DFT results

1. O5 Ta2 (C2/m), C2/m starting geometry: LDA lattice constant a 7.074 Å, lattice constant b 7.545 Å, lattice constant c 3.778 Å, density 7.988 g/cm³, mean distance to the nearest neighbour 1.911 Å, β of the conventional cell 114.3 ° [lab value: O5 Ta2 (α, orthorhombic (low)): density 8.3 g/cm³]
2. PdAu (R-3m), +3.6% biaxial strain in the (10-10) plane: PBEsol lattice constant a 2.764 Å, lattice constant c 14.21 Å, density 15.54 g/cm³, mean distance to the nearest neighbour 2.764 Å, shortest distance from Pd to its first shell of neighbours 2.764 Å, longest distance from Pd to its first shell of neighbours 2.922 Å
3. C2 Hf2 Si1 Zr1 (P3m1), biaxial ε_∥ = -3.6%, (0001) plane: PBEsol lattice constant a 3.165 Å, lattice constant c 9.533 Å, density 10.05 g/cm³, mean distance to the nearest neighbour 2.322 Å, shortest distance from Hf to its first shell of neighbours 2.198 Å, longest distance from Hf to its first shell of neighbours 2.298 Å
4. Hf1 O8 Ti2 W1 (Pm): r²SCAN lattice constant a 4.721 Å, lattice constant b 3.016 Å, lattice constant c 9.440 Å, density 7.241 g/cm³, mean distance to the nearest neighbour 1.967 Å, β of the conventional cell 90.66 °